Calculations on a 2D form of germanium selenide with LDA yield a mh* (harmonic average over directions) of 0.118 m0. Calculations on HfSSe [P2/m, No. 10] with GLLB-SC yield a mh* (harmonic average over directions) of 0.321 m0.